ordered Na₀.₇₅Li₀.₂₅Cl in Pm3̄m / PET-OMAD-S (machine-learned potential) (remark: doubtful: the cell and its end members may not have kept one structure) / ΔE_mix vs. Fm3̄m LiCl and Fm3̄m NaCl 26.11 meV/atom